Computed values

PbGeO4 (Pmn2_1), Ge_Pb⁰ defect, 24-atom simulation cell, with respect to the elemental phases by PBE+D3(BJ) (remark: doubtful: it includes the strain energy of another functional's geometry) => defect formation energy -2.82 eV
K2O6BrCl (R3m), Va_K⁰ defect (site 1 of 2), 70-atom simulation cell, with respect to the elemental phases by r2SCAN => defect formation energy 5.65 eV
BiAs (R3m), neutral As vacancy, 32-atom cell, As-rich by LAK (remark: doubtful: it includes the strain energy of another functional's geometry) => defect formation energy 1.04 eV
TaNbP2 (Imm2), Ta_Nb⁰ defect, 36-atom supercell at -2% (001) epitaxial strain ({001} in tetragonal indexing), pure-element chemical potentials by PET-OMat-S+D3(BJ) (machine-learned potential) => defect formation energy 0.10 eV
Laves phase CsBi2, Bi_i⁰ defect, 24-atom simulation cell, Cs-rich chemical potentials by r2SCAN+D3(BJ) (remark: doubtful: it includes the strain energy of another functional's geometry) => defect formation energy 2.65 eV
L12 Au3Ag (Pm-3m), neutral Au-on-Ag antisite, 32-atom cell, Ag-rich by r2SCAN => defect formation energy 0.30 eV
As2Se3, neutral Se-on-As antisite (6-fold site) in a sheet, 30-atom cell, Se-rich by MACE-MPA-0 (machine-learned potential) => defect formation energy 0.71 eV
B1 LiBr, Va_Br⁰ defect, 54-atom simulation cell, Br-rich chemical potentials by PBE => defect formation energy 4.10 eV
GeC3Si6 (Cm), Va_Si⁰ defect (site 5 of 6), 30-atom simulation cell, with respect to the elemental phases by PET-OMat-S (machine-learned potential) => defect formation energy 1.51 eV
Pb4SnS5 (Immm), Va_S⁰ defect (site 3 of 3), 30-atom simulation cell, with respect to the elemental phases by LDA => defect formation energy 2.21 eV
IrCu2Al3 (Cmmm), Va_Ir⁰ defect, 24-atom simulation cell, with respect to the elemental phases by LDA (remark: doubtful: it includes the strain energy of another functional's geometry) => defect formation energy 1.95 eV
Ge11Si (P1), Va_Ge⁰ defect (site 11 of 11), 24-atom simulation cell, Si-rich chemical potentials by WC (remark: doubtful: it includes the strain energy of another functional's geometry) => defect formation energy 2.46 eV
TaWSSe3 (P3m1), Va_Se⁰ defect (site 2 of 3), 24-atom simulation cell, with respect to the elemental phases by PBE+D3(BJ) => defect formation energy 3.52 eV
LaBi2O4Cl (P4/mmm), Cl_i⁰ defect, 32-atom simulation cell, with respect to the elemental phases by LAK (remark: doubtful: it includes the strain energy of another functional's geometry) => defect formation energy 3.10 eV
Ac3In (P6_3/mmc), Va_In⁰ defect, 24-atom simulation cell, Ac-rich chemical potentials by r2SCAN+D3(BJ) => defect formation energy 2.30 eV
RuNiGe4 (R-3m), Ge_Ni⁰ defect, 24-atom simulation cell, with respect to the elemental phases by PBEsol => defect formation energy 1.47 eV
GaAlN2 (Pmc2_1), H_i⁰ defect, 32-atom simulation cell, with respect to the elemental phases by PBE (remark: doubtful: it includes the strain energy of another functional's geometry) => defect formation energy 2.80 eV
Al2AsSb (R3m), Va_Al⁰ defect (next to 1 As and 3 Sb), biaxially strained by +1.5% in the (0001) plane ({111} in cubic notation), cell of 52 atoms, elemental reference states by PET-OMAD-S (machine-learned potential) => defect formation energy 2.39 eV
4H-Ge, Va_Ge⁰ defect (site 1 of 2), 32-atom simulation cell, with respect to the elemental phases by GFN1-xTB (tight binding) => defect formation energy 0.79 eV
MgZnO2 (P4/mmm), Va_O⁰ defect (next to 4 Mg and 2 Zn), 32-atom simulation cell, with respect to the elemental phases by SevenNet-l3i5 (machine-learned potential) => defect formation energy 5.64 eV
Al6As5Sb (P3m1), As_i⁰ defect, 36-atom simulation cell, with respect to the elemental phases by revPBE+D3(BJ) (remark: doubtful: it includes the strain energy of another functional's geometry) => defect formation energy 2.41 eV
Pb3SnS4 (P4/mmm), Va_S⁰ defect (next to 5 Pb and 1 Sn), 32-atom simulation cell, with respect to the elemental phases by PBE => defect formation energy 1.92 eV
In2PAs (I-42d), In_As⁰ defect, 32-atom simulation cell, with respect to the elemental phases by PBEsol => defect formation energy 2.00 eV
zinc-blende SiGe, F_i⁰ defect, 32-atom simulation cell, Ge-rich chemical potentials by SevenNet-l3i5 (machine-learned potential) => defect formation energy -1.23 eV
wurtzite BP, Cu_i⁰ defect, 36-atom simulation cell, B-rich chemical potentials by SevenNet-0 (machine-learned potential) => defect formation energy 2.66 eV
O3-type NaCrS2 (R-3m), Va_Cr⁰ defect, 28-atom simulation cell, with respect to the elemental phases by optB88-vdW (remark: doubtful: it includes the strain energy of another functional's geometry) => defect formation energy 3.68 eV
CaHg (Cmmm), Ca_Hg⁰ defect, biaxially strained by +1% in the (110) plane, supercell of 32 atoms, mercury-rich by PBEsol => defect formation energy 2.63 eV
PtSSe (P2_1/m), Va_S⁰ defect, 24-atom simulation cell, with respect to the elemental phases by PBE+D3(BJ) => defect formation energy 1.94 eV
La4Ti5Te3O24 (P1), Va_O⁰ defect (site 22 of 24), 36-atom simulation cell, with respect to the elemental phases by MACE-MPA-0 (machine-learned potential) => defect formation energy 2.26 eV
Sn2GeSiO8 (Cmm2), Va_O⁰ defect (site 3 of 4), 24-atom simulation cell, with respect to the elemental phases by r2SCAN => defect formation energy 4.20 eV
Sr4Se3S (Pm-3m), Va_S⁰ defect, 32-atom simulation cell, with respect to the elemental phases by PBEsol (remark: doubtful: it includes the strain energy of another functional's geometry) => defect formation energy 4.70 eV
M'-YTaO4, Va_O⁰ defect (3-fold site), 24-atom simulation cell, with respect to the elemental phases by PBEsol => defect formation energy 6.65 eV